Simulation summary

Formula; Symmetry; Theory; Formation energy [eV/atom]
BiSbTeSe2; R3m; rev-vdW-DF2; -0.3
Sc2RuAu; Fm-3m; r²SCAN+rVV10; -0.7
Mn3CoSi; P213; r2SCAN; -0.3
ThRh3As2; C2/m; r2SCAN; -0.9